First-principles data

With hybrid DFT (HSE06), we obtain for the Sn_{Al} defect (site 3 of 3) in In2GaAl3N6 (No. 6) (site fraction 1/6) a computed largest E_g near the Fermi energy of 1.802 eV and a computed electronic gap between occupied and empty levels of 0.000 eV.